First-principles data

crystal & space group & case & functional & remark & change in formation energy at -1% strain under uniaxial stress along [110] in the most favourable orientation (charge -1, Fermi level at the valence band top) [meV] \\
\hline
diamond cubic silicon & Fd$\bar{3}$m & Mn on a lattice site, in its lowest form at each charge & HSE & it may have changed its form & -124 \\